harmonic transition-state theory on r²SCAN+rVV10//rev-vdW-DF2 predicts that the reaction Rh(acac)(cod)* → Rh(acac)* + cod* on Rh(211) precovered with 11.2 B per nm² (1.78 nm² cell, acac: acetylacetonate, cod: 1,5-cyclooctadiene) (remark: the same calculation in rev-vdW-DF2 missed its lab check on clean surfaces' barriers; the surface itself rearranges; the barrier may be far too high, as the path may not begin at the reactant's lowest pose; DFT didn't follow the whole path; the slab's lower magnetic state isn't used; may be too fast, as any rise to the separated fragments isn't counted) has a log10(k_f/s⁻¹) at 200 °C of 5.3, a log10(k_f/s⁻¹) at 300 °C of 6.7 and a log10(k_f/s⁻¹) at 400 °C of 7.7. harmonic transition-state theory on optB88-vdW//rev-vdW-DF2 predicts that the reaction N2H4* → 2 NH2* on Ru(10-15) precovered with 2.4 Me-amd per nm² (1.69 nm² cell, Me-amd: N,N'-dimethylacetamidinate) (remark: the same calculation in rev-vdW-DF2 missed its lab check on clean surfaces' barriers) has a log10(k_f/s⁻¹) at 200 °C of 10.7, a log10(k_f/s⁻¹) at 300 °C of 11.1, a log10(k_f/s⁻¹) at 400 °C of 11.4 and a lg(k_rev/s⁻¹) at 300 °C, site-normalised, unit coverages of -8.4.